Calculated properties

HSE06//r2SCAN+rVV10 gives the reaction Cl(surface) + 1/2 F2(g) → F(surface) + 1/2 Cl2(g) on (2×1)-reconstructed Ge(100) with one Cl on every dimer atom after Cl→F exchange of 0.8 per nm² (1.28 nm² cell) (remark: r2SCAN+rVV10 missed its lab check on metals) a coverage-averaged reaction energy, 0 → this coverage of -1.59 eV. HSE06//r2SCAN+rVV10 predicts that the reaction N(surface) + 3/2 Br2(g) → 3 Br(surface) + 1/2 N2(g) on originally bare GaN(10-10) in which 3.0 N per nm² were replaced by 3 Br apiece (0.99 nm² cell) (remark: not checked against measurements; a rebuilt layer, which a real surface needn't reach) has a coverage-averaged reaction energy, 0 → this coverage of -3.94 eV. RPA@PBEsol//r2SCAN+rVV10 predicts that the reaction HF(g) → HF(surface, split or whole) on (001) surface of hydroxylated monoclinic ZrO$_2$, 7.5 bridging OH groups per nm², following adsorption of 5.6 HF per nm² (1.07 nm² cell) (remark: not checked against measurements; a lower structure may exist; a rebuilt layer, which a real surface needn't reach) has a coverage-averaged reaction energy, 0 → this coverage of -1.31 eV. RPBE//r2SCAN+rVV10 predicts that the reaction HBr(g) → Br(surface) + 1/2 H2(g) on Br-covered Cu(111) at a coverage of 18.2 Br atoms/nm², starting from the clean surface (0.66 nm² cell) (remark: r2SCAN+rVV10 missed its lab check; a lower structure may exist; a rebuilt layer, which a real surface needn't reach) has a coverage-averaged reaction energy, 0 → this coverage of -0.08 eV.